DFT results

Task: estimate the LAK on r2SCAN geometries result for an O atom (bonded to 4 In; 3.28 Å from the defect) at interstitial H (charge +1; as a hydroxyl; nearest metals In at 2.6 Å, In at 2.7 Å, In at 2.7 Å, In at 2.8 Å and In at 3.0 Å) in amorphous In-Zn mixed oxide with a molar In-to-Zn ratio of 5:1 (remark: such values missed their lab check; a learned potential made the glass).
Answer: quadrupole coupling C_Q of ¹⁷O 1.45 MHz

Task: estimate the ωB97M-V//ωB97X-D3(BJ) result for the gas-phase dissociative electron attachment e⁻ + MoO(OEt) → MoO + OEt⁻ (remark: not checked against measurements).
Answer: thermochemical threshold energy at 0 K 2.90 eV

Task: estimate the r2SCAN+rVV10 result for GeH$_4$-adsorbed α-cristobalite SiO$_2$ (101) surface, 4.9 single silanol groups/nm² (non-dissociative adsorption, θ = 0.61 nm⁻²).
Answer: shortest nonbonded distance from adsorbate H to surface H 2.00 Å and largest change in Ge-H bond length on adsorption 0.010 Å

Task: estimate the RPBE on rescaled rev-vdW-DF2 geometries result for inward diffusion of O at the Ni-terminated δ-Ni2Si(100) surface (axes b < a < c, the most weakly bound atom of an adsorbed layer of 5.7 O atoms/nm² (3 per cell), with the others left on the surface, from its most stable site up to 2.15 Å deep to that 2.15 to 4.3 Å deep) (remark: not checked against measurements; a whole plane shifted sideways, so it may depend on the slab's size).
Answer: overall barrier (without zero-point energy) 2.07 eV

Q: What does transition-state theory on r2SCAN+rVV10 give for the reaction O-H* + HfCl4 → O-HfCl3* + HCl at a full inhibitor layer of 3-hexyne (bound by hexyne + H* → C6H11*; 2.7 per nm²), less one molecule per cell, on native oxide of molybdenum, modeled as amorphous MoO$_3$ with 4.1 OH per nm² (at a gas pressure of 10 Pa, in a 1.46 nm² simulation cell) (remark: not checked against measurements; a surface atom is drawn up, over an unknown barrier; from a constrained structure, not a true saddle; one patch of a glass that a learned potential made; the products lie above the transition state; with estimated vibrations)?
A: The Arrhenius activation energy of the reaction from the adsorbed state (250 °C) is 0.35 eV, the log10 of the prefactor of the reaction from the adsorbed state in s⁻¹ (250 °C) is 13.1, the log10 of the rate constant of the reaction from the adsorbed state in s⁻¹ (250 °C) is 9.8 and the log10 of the reaction probability per collision (250 °C) is -1.1.

Task: estimate the r2SCAN ΔSCF result for phosphorus on the silicon site (PSi) in beta-Si$_3$N$_4$ [P6$_3$/m, #176] (charge -1, atom: N with 2 Si at 1.62 Å, 1.8 Å from the defect) (remark: such values missed their lab check).
Answer: core-level N 1s binding-energy shift (relative to the same site in the perfect crystal) -3.08 eV, core-level N 1s binding-energy shift (relative to the mean over N's sites in the perfect crystal) -3.38 eV, initial-state part of the N 1s shift (relative to the same site in the perfect crystal) -2.92 eV and final-state (screening) part of the N 1s shift (relative to the same site in the perfect crystal) -0.16 eV

Task: estimate the r2SCAN+rVV10 result for the reaction Si-H + H2O → Si-OH + H2 of one molecule with one Si-H bond in amorphous SiC:H with a hydrogen content of 42 at.% (simulation cell Si$_{40}$C$_{44}$H$_{60}$) (one bond (1.48 Å) selected as representative, nearest neighbors of the attacked Si: H 1.48 Å, C 1.92 Å, C 1.93 Å, C 2.03 Å, leaving H bonded to 1 Si) (remark: this method missed its lab check on reaction energies; the glass is a bond-switching model).
Answer: free energy of reaction (each gas at 1 bar, with the by-product removed to the gas, 25 °C) -0.70 eV, free energy of reaction (each gas at 1 bar, with the by-product removed to the gas, 400 °C) -0.58 eV and free energy of reaction (each gas at 1 bar, with the by-product removed to the gas, 900 °C) -0.46 eV

Task: estimate the ωB97X-D3(BJ) result for gaseous GeH2Ph⁻ (singlet, anion of: dihydrido(phenyl)germanium).
Answer: Hirshfeld charge on the Ge atom -0.26 e, Hirshfeld charge on each lone H on the central Ge -0.15 e and Hirshfeld charge on the phenyl ligand -0.43 e